Task: estimate the DFT (r2SCAN) result for PtCo2Zr2 [P4/mbm, tetragonal].
Answer: Re(ε) at 633 nm 0.07 and ε2 at 633 nm 24

Q: What does DFT (r2SCAN) give for Co2Y5B6 [R-3m, rhombohedral]?
A: The Re(ε) at 633 nm is 14 and the ε2 at 633 nm is 18.

Q: What does DFT (r2SCAN) give for Ag4Mg6Sr [P-6m2, hexagonal]?
A: The Re(ε) at 633 nm is -17 and the ε2 at 633 nm is 7.2.

Task: estimate the DFT (r2SCAN) result for IrBiBa2O6 [Fm-3m, cubic].
Answer: Re(ε) at 633 nm 7.7 and ε2 at 633 nm 0.29

Q: What does DFT (r2SCAN) give for Y6Ni2Al [Immm]?
A: The Re(ε) at 633 nm is -4.9 and the ε2 at 633 nm is 18.

Task: estimate the DFT (r2SCAN) result for AlInMg2 [Pmmm, orthorhombic].
Answer: Re(ε) at 633 nm -31 and ε2 at 633 nm 33

Task: estimate the DFT (r2SCAN) result for Cu5Ge2 [Cmcm, orthorhombic].
Answer: Re(ε) at 633 nm -16 and ε2 at 633 nm 7.8

Q: What does DFT (r2SCAN) give for VMn2Ge [Fm-3m, cubic]?
A: The Re(ε) at 633 nm is 7.7 and the ε2 at 633 nm is 28.

Task: estimate the DFT (r2SCAN) result for La2YCu2 [P4/mbm].
Answer: Re(ε) at 633 nm -7.9 and ε2 at 633 nm 11

Task: estimate the DFT (r2SCAN) result for Al4NiNd [Cmcm, orthorhombic].
Answer: Re(ε) at 633 nm 1.1 and ε2 at 633 nm 23

Task: estimate the DFT (r2SCAN) result for CuCoTi [Cmcm, orthorhombic].
Answer: Re(ε) at 633 nm -0.18 and ε2 at 633 nm 28

Q: What does DFT (r2SCAN) give for GaPt2LaSi [P4/nmm, tetragonal]?
A: The Re(ε) at 633 nm is -2.9 and the ε2 at 633 nm is 13.

Task: estimate the DFT (r2SCAN) result for ZnAu3Ba2 [Fmmm, orthorhombic].
Answer: Re(ε) at 633 nm -3.1 and ε2 at 633 nm 15

Task: estimate the DFT (r2SCAN) result for Zn2Pt9Mg [P4/mmm, tetragonal].
Answer: Re(ε) at 633 nm -6.8 and ε2 at 633 nm 26

Q: What does DFT (r2SCAN) give for W7Ta [Im-3m, cubic]?
A: The Re(ε) at 633 nm is -0.28 and the ε2 at 633 nm is 25.

Q: What does DFT (r2SCAN) give for Rh2ZrMg [Fm-3m, cubic]?
A: The Re(ε) at 633 nm is 0.55 and the ε2 at 633 nm is 7.8.

Task: estimate the DFT (r2SCAN) result for Mg2Au4Ga [C2/m].
Answer: Re(ε) at 633 nm -14 and ε2 at 633 nm 21

Q: What does DFT (r2SCAN) give for InPdRhHf [F-43m, cubic]?
A: The Re(ε) at 633 nm is 2.3 and the ε2 at 633 nm is 7.6.

Q: What does DFT (r2SCAN) give for PdY6As2Se3 [C2/m, monoclinic]?
A: The Re(ε) at 633 nm is 1.6 and the ε2 at 633 nm is 4.2.

Q: What does DFT (r2SCAN) give for Sr3Ga2Ge4 [C2/m]?
A: The Re(ε) at 633 nm is 14 and the ε2 at 633 nm is 18.

Q: What does DFT (r2SCAN) give for AgZr3O [Cmcm, orthorhombic]?
A: The Re(ε) at 633 nm is 0.60 and the ε2 at 633 nm is 26.

Q: What does DFT (r2SCAN) give for Ga2Ag3La [Cmmm, orthorhombic]?
A: The Re(ε) at 633 nm is -6.5 and the ε2 at 633 nm is 18.

Task: estimate the r²SCAN+rVV10 result for RhCa2Si [R3m, rhombohedral].
Answer: Re(ε) at 633 nm -6.9 and ε2 at 633 nm 5.9

Q: What does DFT (r2SCAN) give for SrPd2SbAs [P4/nmm]?
A: The Re(ε) at 633 nm is -7.7 and the ε2 at 633 nm is 8.4.

Task: estimate the DFT (r2SCAN) result for V2NbSi6 [C222, orthorhombic].
Answer: Re(ε) at 633 nm 17 and ε2 at 633 nm 24

Task: estimate the DFT (r2SCAN) result for AgGa7Al3 [P3m1].
Answer: Re(ε) at 633 nm -38 and ε2 at 633 nm 33

Task: estimate the DFT (r2SCAN) result for CdPd5Se [P4/mmm, tetragonal].
Answer: Re(ε) at 633 nm -7.6 and ε2 at 633 nm 19

Q: What does DFT (r2SCAN) give for Zr4CO [Pnc2]?
A: The Re(ε) at 633 nm is 2.5 and the ε2 at 633 nm is 16.

Q: What does DFT (r2SCAN) give for Sc2CBi [R-3m]?
A: The Re(ε) at 633 nm is 1.2 and the ε2 at 633 nm is 13.

Task: estimate the DFT (r2SCAN) result for Mg2TiRh5B2 [P4/mbm].
Answer: Re(ε) at 633 nm 6.8 and ε2 at 633 nm 17

Q: What does DFT (r2SCAN) give for Al2Fe9V [P4/mmm, tetragonal]?
A: The Re(ε) at 633 nm is -6.1 and the ε2 at 633 nm is 29.

Task: estimate the DFT (r2SCAN) result for Sn2CaSr [Pmc21, orthorhombic].
Answer: Re(ε) at 633 nm 18 and ε2 at 633 nm 19